{"compound": "MoTa4C4", "space_group": "I4/m", "method": "r2SCAN meta-GGA", "ρλ along the worst axis [×10⁻¹⁶ Ω m²]": 27.5}